DFT-r2SCAN gives the Mg-Ga-Al compound Mg6Ga2Al (space group C2/m) a computed band gap of 0.00 eV.
DFT-HSE06 gives BeIBr (space group Ima2) a computed band gap of 5.50 eV.
DFT-HSE06 predicts that Sillén-type BaBiO2Br (space group Cmcm) has a computed band gap of 4.23 eV.
DFT-HSE06 predicts that MnPbH2Cl8 (space group C2/m) has a computed band gap of 1.80 eV.
DFT-HSE06 gives Sn3P2O8 (space group P21/c) a computed band gap of 4.35 eV.
r²SCAN+rVV10 gives rubidium sodium lithium oxide (Rb2NaLiO2) (space group Ibam) a computed band gap of 3.22 eV.
DFT-HSE06 gives thallium rhenium fluoride (TlReF6) (space group C2/m) a computed band gap of 1.83 eV.
DFT-HSE06 predicts that strontium calcium tin nitride (Sr3Ca4Sn3N2) (space group Cmmm) has a computed band gap of 0.00 eV.
DFT-HSE06 gives barium manganese tin oxide (Ba2MnSnO6) (space group Fm-3m) a computed band gap of 1.59 eV.
DFT-r2SCAN gives the Fe-Zn-Al compound FeZn2Al (space group I4/mmm) a computed band gap of 0.00 eV.
DFT-HSE06 predicts that CaTe2O5 (space group Pbcn) has a computed band gap of 3.90 eV.
DFT-r2SCAN gives palladium germanide (Pd4Ge) (space group Cmmm) a computed band gap of 0.00 eV.
DFT-HSE06 predicts that Ti2K6OS6 (space group P21/c) has a computed band gap of 3.65 eV.
DFT-HSE06 predicts that strontium manganese iron arsenide (SrMnFeAs2) (space group I-4m2) has a computed band gap of 0.51 eV.
DFT-HSE06 gives C16H12FeN8 (space group C2/c) a computed band gap of 3.38 eV.
r²SCAN+U+rVV10 gives mercury chromium fluoride (Hg2CrF8) (space group C2/m) a computed band gap of 1.09 eV.
DFT-r2SCAN gives scandium protactinium vanadium oxide (ScPaV2O8) (space group I-4) a computed band gap of 0.24 eV.
DFT-HSE06 gives Na2OHI (space group P21/m) a computed band gap of 3.87 eV.
DFT-HSE06 predicts that C6H7AuN4 (space group P-1) has a computed band gap of 4.71 eV.
DFT-r2SCAN gives calcium chromium iron carbide (CaCrFeC2) (space group I-4m2) a computed band gap of 0.00 eV.
r²SCAN+U predicts that Cu5MnF12 (space group C2/m) has a computed band gap of 0.75 eV.
DFT-HSE06 predicts that barium yttrium titanium oxide (Ba6Y2Ti4O17) (space group P63/mmc) has a computed band gap of 4.35 eV.
DFT-HSE06 predicts that strontium samarium rhodium oxide (Sr3SmRhO6) (space group R-3c) (remark: 4f levels left out) has a computed band gap of 3.95 eV.
DFT-HSE06 predicts that thallium scandium sulfide (TlSc5S8) (space group C2/m) has a computed band gap of 2.41 eV.
DFT-HSE06 predicts that TmK3Si2O7 (space group P63/mcm) (remark: 4f levels left out) has a computed band gap of 5.40 eV.
r²SCAN+rVV10 gives Tl2GeTe5 (space group P4/mbm) a computed band gap of 0.00 eV. Measurements on Tl2GeTe5 (P4/mbm) find a band gap of 0.17 eV (Seebeck curve shape).
DFT-HSE06 predicts that rubidium cobalt rhodium sulfide (Rb2CoRh2S4) (space group Fmmm) has a computed band gap of 1.14 eV.
DFT-HSE06 predicts that silver gold neptunium chloride (Ag2AuNpCl8) (space group P-1) has a computed band gap of 1.57 eV.
GW (G0W0 from r²SCAN) gives ordered Mg0.5Hg0.5S (space group P-4m2) a computed band gap of 2.41 eV.
r²SCAN+rVV10 gives C9H7CrO3 (space group P-1) a computed band gap of 2.18 eV.
DFT-r2SCAN gives zirconium copper indium carbide (Zr4CuInC2) (space group P-6m2) a computed band gap of 0.00 eV.
DFT-r2SCAN gives CrCo5Al4 (space group P4/mmm) a computed band gap of 0.00 eV.